Simulation summary

Compound  Space group  Case  Functional  Remark  Result
(H3O)4(N2O5)(NO3)4  No. 5  -  r²SCAN+rVV10  -  shear modulus G 6 GPa; E-modulus 15 GPa
Hg3Cd8TcTe8Se4  No. 8  -  HSE  -  computed band-gap energy 1.0 eV
(100) Ag3SF surface  No. 2  -  r²SCAN  on (100), next to Ag and F  activation barrier Ea for dissociative adsorption of H2(g) calculated with the r2SCAN functional 0.18 eV; ΔE‡_diss(H2*, r²SCAN) 0.34 eV; r2SCAN saddle-point energy for H2 dissociation 0.18 eV; final-state energy for H2 dissociation onto adjacent sites (r2SCAN) 0.11 eV
hafnium aluminum lead nitride (Hf4AlPb2N2)  No. 187  spin polarization neglected  r²SCAN+rVV10  -  heat of formation -1.0 eV atom⁻¹
strontium yttrium germanide (SrYGe)  No. 139  -  r²SCAN  -  mean atomic volume 30 Å^3/atom
Li2Ca2MgSn2Te6  No. 160  -  G0W0 with spin-orbit coupling  -  computed band-gap energy 1.1 eV
Th2N3H2  No. 166  -  r²SCAN+D4  -  density ρ 8.54 g/cm³; energy relative to the most stable decomposition products 208 meV/atom; density of states at the Fermi energy 0.26 per eV per atom
Pd3Al4Ge  R3m  -  r²SCAN  -  density ρ 6.30 g/cm³; energy relative to the most stable decomposition products 108 meV/atom; cohesive energy 4.44 eV atom⁻¹; density of states at the Fermi energy 0.25 per eV per atom